Calculated properties

At the r2SCAN+U level, Cs4Mo2O9 in #1 shows a ΔHf of -2.02 eV per atom. At the r²SCAN level, BiLaBa2O6 in #14 shows a density ρ of 7.00 g/cc, an E_compound − E_competing phases of -84 meV atom⁻¹ and a cohesive energy of 5.33 eV per atom. At the DD-r2SCANH level, AlLi5S4 in #59 shows a DD-r²SCANH Eg(min. direct) − Eg(fundamental) of 0.00 eV. At the HSE level, ThCs2F6 in #225 shows a calculated lowest direct bandgap of 8.46 eV. According to r2SCAN+rVV10, CsPb2GaO6 in C2/m has a density ρ of 6.19 g/cc, an E_compound − E_competing phases of 53 meV atom⁻¹ and a cohesive energy of 4.11 eV per atom. At the r²SCAN level, NiNp in #227 shows a maximum local magnetic moment of 2.28 μB, a saturation magnetization of 0.00 T and an E(lowest non-FM order) − E(FM) of -171 meV per magnetic atom. At the r2SCAN+U+rVV10 level, MnCsF4 in #55 shows a density ρ of 4.50 g/cc and an E_compound − E_competing phases of -20 meV atom⁻¹. At the r²SCAN level, V2CaO4 in #88 shows a ΔHf of -2.81 eV per atom.